Calculated properties

formula & symmetry & case & theory & Bader charge of the Sb atom in charge state +2 [e] & Bader charge of the Sb atom in charge state +1 [e] & Bader charge of the Sb atom in charge state 0 [e] \\
\hline
Ga3AlP4 & P-43m & Sb on Ga's site, an ordered alloy & r²SCAN & 0.88 & 0.81 & 0.75 \\